DFT results

BaGe₂Ni₂ (Cmcm); r2SCAN+rVV10; density 6.59 g/cm³; energy above competing phases -26 meV/atom; cohesive energy 4.56 eV/atom; states at Fermi level 0.32 per eV per atom
BC₂Mn₆Si (Pmma); r2SCAN meta-GGA; density 6.35 g/cm³; energy above competing phases 52 meV/atom; cohesive energy 4.73 eV/atom; states at Fermi level 0.34 per eV per atom